trigonal AuCuSn2(10-10) surface (space group P-3m1), t_film = 11.0 Å / DFT-LDA / workfunction: 4.43 eV
LaZn2As2, slab model of the (10-11) surface, approximately 10 Å thick, indexed in the ordered unit cell, with Li on the outermost Zn sites / r²SCAN / workfunction: 2.49 eV